Simulation summary

compound	case	method	remark	areal density of contacts from the film's Zr to the electrode's Ti [per nm²]	shortest length of contacts from the film's Zr to the electrode's Ti [Å]	mean length of contacts from the film's Zr to the electrode's Ti [Å]
ferroelectric o-phase (Pca21) ZrO2 (001) layer between two grounded Ti-terminated TiN (111) contacts	8 cation planes thick, rock-salt TiN strained to fit the film, abrupt single-domain model, polarization counted from cubic fluorite, with 1/2 O removed and 1/2 F added for each outermost cation at its top interface, polarized away from the top interface, at the interface that the polarization points away from	r2SCAN+rVV10	not checked against measurements	23.8	3.11	3.45